Computed values

RbMgSb (space group P4/nmm), (100)-oriented surface, 12.1 Å film; DFT-LDA; CBM depth below vacuum: 2.9 eV
SrYAuSe3, (010) film, about 8 Å thick (on the ordered crystal's own axes), with S for the outermost Se; GGA-PBEsol; CBM depth below vacuum: 3.6 eV
Pb3Sn2S2Te3 (space group Cm), (010)-oriented surface, 4.4 Å film; DFT-LDA; CBM depth below vacuum: 3.8 eV
TaWReS6 (space group Cm), atomically thin sheet, 2 layers; HSE06+D3(BJ) (remark: doubtful); CBM depth below vacuum: 4.3 eV
InGa2AlS6 (space group C2/c), (001) surface, 6.2 Å film; r²SCAN; CBM depth below vacuum: 4.2 eV
Ga3AlBAs5 (space group Cm), (010) surface, 3.9 Å film; HSE; CBM depth below vacuum: 3.5 eV
Cd2ZnSSe2 (space group P3m1), (11-20) surface, 4.1 Å film; GGA-PBEsol; CBM depth below vacuum: 3.7 eV
InSbSe3, atomically thin sheet; GGA-PBEsol (remark: doubtful); CBM depth below vacuum: 4.6 eV
In5AsSb4 (space group Cm), (010) surface, 9.1 Å film; DFT-LDA; CBM depth below vacuum: 3.9 eV
HgSbP (space group P3m1), (11-20)-oriented surface, 5.8 Å film; HSE; CBM depth below vacuum: 3.7 eV
MgSiO3 post-perovskite (space group Cmcm), (110) surface, 10.3 Å film; HSE; CBM depth below vacuum: 2.0 eV
HfZr2Se2Te4 (space group Cm), atomically thin sheet, 1 layer; r2SCAN+D3(BJ); CBM depth below vacuum: 4.9 eV